DFT results

Crystal, Space group, System, Method, Remark, Result
amorphous SiO2 with 4.1 OH per nm², -, "band of the O-H stretch of hydrogen-bonded OH bonded to Si (the highest in wavenumber of 3 such; one mode per cell) at the reacting site after the step O-H* + Hf(NEtMe)4 → O-Hf(NEtMe)3* + HNEtMe, 1.5 nm² cell", rev-vdW-DF2, "such values missed their lab check in r2SCAN+rVV10; one small patch, and a learned potential made the glass; the product may have lower forms", harmonic vibrational frequency 3273 cm⁻¹
monoclinic HfO2, P2_1/c, "F_O–H_i complex, charge -2, at a 4-fold site of O, C1 symmetry, local vibrational mode: the 3rd highest of 3", RPBE at r2SCAN's lattice, -, harmonic frequency 940 cm⁻¹
diamond cubic Si, Fd-3m, "Au_Si–N_Si complex, charge -1, Cs symmetry, local vibrational mode: the highest of 2", HSE06 at r2SCAN's lattice, -, harmonic frequency calculated in the 64-atom host supercell with one k-point 664 cm⁻¹
gaseous ScFCl2⁺, -, "doublet, cation of: dichlorofluoroscandium", ωB97X-D3(BJ), -, harmonic vibrational frequency of mode 1 of 6 (ascending order) 92 cm⁻¹; harmonic vibrational frequency of mode 2 of 6 (ascending order) 102 cm⁻¹; harmonic vibrational frequency of mode 3 of 6 (ascending order) 216 cm⁻¹; harmonic vibrational frequency of mode 4 of 6 (ascending order) 306 cm⁻¹; harmonic vibrational frequency of mode 5 of 6 (ascending order) 435 cm⁻¹; harmonic vibrational frequency of mode 6 of 6 (ascending order) 799 cm⁻¹
gaseous AsI3, -, name: arsenic triiodide, ωB97X-D3(BJ), -, harmonic vibrational frequency of mode 1 of 6 (ascending order) 71 cm⁻¹; harmonic vibrational frequency of mode 2 of 6 (ascending order) 71 cm⁻¹; harmonic vibrational frequency of mode 3 of 6 (ascending order) 98 cm⁻¹; harmonic vibrational frequency of mode 4 of 6 (ascending order) 255 cm⁻¹; harmonic vibrational frequency of mode 5 of 6 (ascending order) 265 cm⁻¹; harmonic vibrational frequency of mode 6 of 6 (ascending order) 265 cm⁻¹
wurtzite ZnO, -, "Sn_Zn–H_i complex, charge +1, Cs symmetry, local vibrational mode: the 2nd highest of 4, a bend or wag of H across its bond to O", HSE06 at r2SCAN's lattice, -, harmonic frequency 935 cm⁻¹
gaseous CI3⁻, -, "singlet, anion of: triiodomethyl radical", ωB97X-D3(BJ), -, harmonic vibrational frequency of mode 1 of 6 (ascending order) 100 cm⁻¹; harmonic vibrational frequency of mode 2 of 6 (ascending order) 100 cm⁻¹; harmonic vibrational frequency of mode 3 of 6 (ascending order) 137 cm⁻¹; harmonic vibrational frequency of mode 4 of 6 (ascending order) 413 cm⁻¹; harmonic vibrational frequency of mode 5 of 6 (ascending order) 508 cm⁻¹; harmonic vibrational frequency of mode 6 of 6 (ascending order) 508 cm⁻¹
"Pt(111), with a quarter layer of O in fcc hollows (2×2)", -, "band of the antisymmetric Pt-O stretch of O bonded to three Pt (8 modes per cell), 1.1 nm² cell", DFT (PBEsol), such values missed their lab check in r2SCAN+rVV10, intensity-weighted harmonic frequency ΣI_iω_i/ΣI_i 416 cm⁻¹
clean Ru(0001) surface, -, "band of the Mo-Cl stretch of Cl bonded to Mo and Ru (mixed with the Ru-Cl stretch of Cl bonded to Mo and Ru; one mode per cell) at the reacting site after the step MoO2Cl2 → MoOCl2* + O*, supercell cross-section 1.0 nm²", DFT (PBEsol), such values missed their lab check in r2SCAN+rVV10; the product may have lower forms, harmonic vibrational frequency 321 cm⁻¹
beta-Ga2O3, -, "H_i–O_i complex, charge -1, C1 but nearly Cs symmetry, local vibrational mode: the 4th highest of 5", DFT (r2SCAN), "its lab check passed, but had no case like this", harmonic frequency 877 cm⁻¹; harmonic vibrational frequency with ¹⁸O substituted for ¹⁶O at the defect O atom 870 cm⁻¹
4H-SiC, P6_3mc, "Ti_Si–H_i complex, 4H polytype, charge -1, Cs symmetry, local vibrational mode: the 2nd highest of 3", DFT (r2SCAN), -, harmonic frequency 1307 cm⁻¹; harmonic wavenumber with deuterium substituted for the hydrogen atom of the defect 980 cm⁻¹
α-Al2O3, R-3c, "C_O–Ga_Al complex, charge -1, C1 symmetry, local vibrational mode: the only one", HSE06 at r2SCAN's lattice, "its lab check passed, but had no case like this", harmonic frequency 974 cm⁻¹